beta-Si3N4 [P63/m], interstitial Ta, charge +1, spin 1, about S6 symmetry, nucleus: N with 3 Si at 1.76 to 1.77 Å and 1 Ta at 2.41 Å, 2.41 Å from the atom with the most spin, mean of 6 alike by PBEsol on HSE06 geometries -> isotropic ¹⁴N hfcc -0.35 MHz, ¹⁴N anisotropic hyperfine constant b (A∥ = a + 2b) -0.15 MHz, quadrupolar coupling constant C<sub>Q</sub> for nitrogen-14 -1.13 MHz, net spin within the atom's Voronoi cell 0.029 electrons